Simulation summary

r2SCAN+rVV10 run on NdBi15SbOSe10 [#6] finished: mean atomic volume = 31 Å^3/atom
r²SCAN run on ordered Cd0.5Zn0.5Ge0.5Si0.5N2 [#82] finished: mean atomic volume = 12 Å^3/atom
GGA-PBEsol run on Pd4Zn3Si [#123] finished: mean atomic volume = 14 Å^3/atom
r2SCAN+rVV10 run on La2ReO4Cl2 [#65] finished: mean atomic volume = 19 Å^3/atom
r2SCAN+rVV10 run on Rh2TaVO8 [Imm2] finished: mean atomic volume = 11 Å^3/atom
r2SCAN+rVV10 run on Sr5Al5Ge [#187] finished: mean atomic volume = 28 Å^3/atom
GGA-PBEsol run on CaRh3Ga2 [P6/mmm] finished: mean atomic volume = 17 Å^3/atom
GGA-PBEsol run on Mg2Tc3Ge [#194] finished: mean atomic volume = 16 Å^3/atom
r2SCAN+rVV10 run on CsTaWO5F2 [#8] finished: mean atomic volume = 16 Å^3/atom
r2SCAN+rVV10 run on La2GaO2Cl [#63] finished: mean atomic volume = 20 Å^3/atom
r2SCAN+U run on SrNiSi2O6 [#15] finished: mean atomic volume = 11 Å^3/atom
r²SCAN run on Zn15Os(CO3)16 [#148] finished: mean atomic volume = 9 Å^3/atom